[PBEsol] BaCaO12Sb4 in P-31m (remark: doubtful): hole mass (harmonic mean over directions) = 3.422 m_e
[PBEsol] MgO6Zn5 in P3m1, -2% equibiaxial strain in (0001): hole mass (harmonic mean over directions) = 0.589 m_e, energy relative to the unstrained cell = 6.756 meV/atom, mean in-plane stress, positive in tension = -4.439 GPa